Simulation summary

## LaLu5Al2O12 in Cm
r²SCAN results
avg. NN distance at the Lu site (7 neighbors): 2.329 Å

## LaCu2Ge2 in I4/mmm
DFT-LDA results
remark: doubtful: it includes the strain energy of another functional's geometry
E_f: -0.58 eV/atom

## ScNbInC in P6_3mc
GGA-PBE results
a-axis length: 3.249 Å
unit-cell edge length c: 14.86 Å
theoretical density: 6.472 g/cm^3
mean nearest-neighbour distance: 2.435 Å

## AlB3N4 in P-43m, +1.5% uniaxial strain along [111]
GW (G₀W₀@PBEsol) results
theoretical lowest direct band-gap energy E_dir: 5.049 eV

## Zn3S2Te in I-4m2, -1.5% biaxial strain in the (001) plane
Stillinger-Weber (force field) results
remark: without LO-TO splitting
highest phonon wavenumber at q = 0 (without LO–TO splitting): 448 1/cm

## ordered Ta0.25Nb0.75C in P-6m2
CHGNet 0.3.0 (machine-learned potential) results
cell volume per atom: 13.4 Å³/atom

## BaCaTi2O6 in P4/mmm
PET-OMat-S+D3(BJ) (machine-learned potential) results
cell volume per atom: 12.2 Å³/atom

## ordered InSe0.75S0.25 in P3m1, +2% biaxial strain in the (0001) plane, other dimensions held
PBEsol+D3(BJ) results
remark: doubtful: the gap is so narrow that the bands may be crossed or inverted
theoretical lowest direct band-gap energy E_dir: 0.126 eV